Simulation summary

DFT-PBEsol run on Ga2Al3BAs6 [Cm], +1.2% (010) biaxial strain finished: theoretical Eg (direct) = 0.399 eV
DFT (r2SCAN) run on NaTiSe4 [P21/c], +3% biaxial strain parallel to (010), zero out-of-plane strain finished: E_strained − E_unstrained = 8.506 meV per atom, average of the two in-plane principal stresses (tension taken as positive) = 1.697 GPa
HSE06+D3(BJ) run on C3S8 [P-1], at 3 GPa finished: theoretical Eg (direct) = 2.325 eV
PET-MAD-S 1.6 (machine-learned potential) run on Cs2RbMg12As9 [Cmmm] finished: mean atomic volume = 26.6 A^3/atom
r2SCAN+SOC run on La4Bi3Te [Cmmm] (remark: doubtful: it includes the strain energy of another functional's geometry) finished: total energy with respect to the I4/mmm-ordered phase = 1.642 meV per atom
DFT (r2SCAN) run on Ca2Ag [I4/mcm] finished: length of lattice vector a = 7.488 Å, lattice parameter c = 6.671 Å, calculated density = 3.338 g/cm³, mean nearest-neighbor separation = 3.226 Å, shortest Ag nearest-neighbor distance = 3.226 Å
mBJ run on Rb2K2Ag2AsP [P1], P1 ordering, 50% unlike pairs finished: theoretical E_gap = 2.01 eV
vdW-DF-cx run on BaSb [P63/mmc] finished: theoretical E_gap = 0.00 eV
PET-OMat-S (machine-learned potential) run on KWOsO6 [P312] finished: K0 = 45 GPa
AM05 run on Li4CuBr5 [R3m], ε_[11-20] = +1%, uniaxial finished: electron band mass = 0.36 m_e
LAK run on W3VMn8 [P3m1] finished: theoretical E_gap = 0.00 eV
HSE06+D3 run on TiZr3SSe7 [P3m1] finished: theoretical E_gap = 0.70 eV
DFT-PBEsol run on W2CoNi2Si4 [P3m1] finished: D(E) averaged from about 0.2 eV below to about 0.2 eV above EF = 0.324 states/eV per atom
PET-OMat-S (machine-learned potential) run on Fe7Ge [I4/mmm] finished: lowest optical phonon frequency at Γ (imaginary shown as negative) = 141.3 cm⁻¹
hybrid DFT (HSE06) run on Sn2ZrSe5Te [P3m1] finished: D(E) averaged from about 0.2 eV below to about 0.2 eV above EF = 0.090 states/eV per atom
mBEEF run on Cu3AsSeS3 [Amm2] (remark: doubtful: it includes the strain energy of another functional's geometry) finished: total energy with respect to the Cm-ordered phase = 1.627 meV per atom
DFT-PBEsol run on ZrRu7 [Fm-3m] finished: mean atomic volume = 14.1 A^3/atom
DFT (r2SCAN) run on LaCuP [P63/mmc] finished: formation energy = -1.13 eV per atom
SG4 run on ordered Nb3As0.75P0.25 [Fm-3], keeping the V12As3P lattice (remark: doubtful: the average over energy may be far from the value at the Fermi level itself, and can even change the other way) finished: D(E) averaged from about 0.4 eV below to about 0.4 eV above EF = 0.514 states/eV per atom
r2SCAN+D3(BJ) run on Hf2VS2Se4 [P-3m1], ε_[0001] = +1.6%, uniaxial finished: length of lattice vector a = 3.612 Å, lattice parameter c = 18.30 Å, calculated density = 6.328 g/cm³, mean nearest-neighbor separation = 2.559 Å, shortest S–neighbor distance in the first coordination shell = 2.525 Å, maximum distance from S to its first-shell neighbors = 2.525 Å
r2SCAN+D3(BJ) run on WMo2S2Se4 [Cm] (remark: doubtful) finished: electron band mass = 0.64 m_e
HSE06+BSE run on Ba2LaNbO6 [C2/m], ε_[010] = -1.5%, uniaxial (remark: doubtful) finished: Eb (lowest direct exciton) = 0.636 eV, optical gap (lowest bright exciton) = 4.333 eV, n_BSE(589 nm) = 2.233
hybrid DFT (HSE06) run on Ti5Se4 [I4/m], at 2.5 GPa finished: mean atomic volume = 17.3 A^3/atom
hybrid DFT (HSE06) run on Ba3As2P [P-62m] (remark: doubtful: it includes the strain energy of another functional's geometry) finished: formation energy = -1.22 eV per atom